Computed values

Calculations on Co11PbSi4 (Pm-3m) with DFT-LDA (remark: doubtful: the cell and its end members may not have kept one structure) yield a formation energy referenced to the Pm-3m phases of Co11Si5 and Co11Pb5 of 105.5 meV atom⁻¹.
With DFT (r2SCAN), we obtain for Co11Pb3Si2 (P4/mmm, tetragonal) (remark: doubtful: the cell and its end members may not have kept one structure) a formation energy referenced to the Pm-3m phases of Co11Si5 and Co11Pb5 of 35.08 meV atom⁻¹.